{"formula": "T-phase (P42/nmc) Hf0.5Zr0.5O2 (100) film with 16 layers of metal ions and vacuum on both sides", "case": "indexed on a 3.6 × 3.6 × 5.2 Å cell, Hf and Zr in alternate planes, bare", "xc": "r2SCAN+rVV10", "remark": "the same calculation in HSE06 missed its lab check; the k-mesh can miss a band edge", "ionisation energy (from the bulk band edge, mean of both faces) [eV]": 6.20}
{"formula": "a free-standing (010) film of 8 cation layers cut from antipolar orthorhombic (Pbca) ZrO2", "case": "indexed on a 10.1 × 5.3 × 5.1 Å cell, bare", "xc": "r2SCAN+rVV10", "remark": "not checked against measurements; the k-mesh can miss a band edge", "ionisation energy (mean of both faces) [eV]": 8.16, "electron affinity (mean of both faces) [eV]": 4.56, "calculated band gap (counting any surface states) [eV]": 3.6}
{"formula": "isolated slab with 5 metal-atom layers built from bulk ferroelectric Pca21 HfO2 in the (111) orientation", "case": "polar axis c, with 1 × (NH2⁻ added on the positive face and H⁺ added on the negative face) per 45 Å² cell", "xc": "one-shot HSE06 on r2SCAN+rVV10 orbitals and geometries", "remark": "not checked against measurements; sensitive to the arrangement of H; the k-mesh can miss a band edge", "ionisation energy (polarization's positive face) [eV]": 6.81, "ionisation energy (polarization's negative face) [eV]": 6.66, "electron affinity (polarization's positive face) [eV]": 1.27, "electron affinity (polarization's negative face) [eV]": 1.12, "calculated band gap (counting any surface states) [eV]": 5.5}
{"formula": "unsupported ultrathin film of alpha-phase Al2O3 (corundum, R-3c) consisting of 8 cation layers parallel to (01-12)", "case": "indexed on a 4.8 × 4.8 × 13.0 Å cell, with 1 H2O taken up on each face per 24 Å² cell", "xc": "one-shot HSE06 on r2SCAN+rVV10 orbitals and geometries", "remark": "not checked against measurements; sensitive to the arrangement of H; the k-mesh can miss a band edge", "ionisation energy (mean of both faces) [eV]": 7.44, "electron affinity (mean of both faces) [eV]": 1.17, "calculated band gap (counting any surface states) [eV]": 6.3}